At the r²SCAN+rVV10 level, the (011) surface of C8H8Cu2N8 (space group P21/c) (ending in Cu (out of Cu2C2N) over C, N, N2H, H, CuC2N (out of Cu2C2N) and N) shows an unoccupied surface-state position below the conduction band edge of 0.12 eV and an average surface stress (f_xx + f_yy)/2 (positive in tension) of 0.1 N/m.
According to r²SCAN+U, a (100) slab of Ruddlesden–Popper Sr₂FeO₃F (terminated by Sr₂FeO₃F over Sr₂FeO₃F) has an unoccupied surface-state position below the conduction band edge of 0.20 eV and an average surface stress (f_xx + f_yy)/2 (positive in tension) of 1.2 N/m.